First-principles data

At the rev-vdW-DF2//r2SCAN+rVV10 level, the reaction OH(surface) + 1/2 F2(g) → F(surface) + 1/2 O2(g) + 1/2 H2(g) on GaN(10-10):OH,H (one OH per top Ga, one H per top N) with 4.1 OH nm⁻² → F (0.99 nm² surface cell) (remark: not checked against measurements) shows a mean reaction energy (from zero up to this coverage) of -0.52 eV.